{"compound": "Al₃O₃N", "space_group": "No. 166", "system": "face: (0 1 2)", "method": "r2SCAN+rVV10", "minimum surface energy among terminations of the (012) plane [J/m^2]": 1.62}
{"compound": "Zr₆C₂N", "space_group": "No. 164", "system": "face: (0 1 2)", "method": "DFT-r2SCAN", "minimum surface energy among terminations of the (012) plane [J/m^2]": 1.78, "work function of the most stable (012) termination [eV]": 3.52}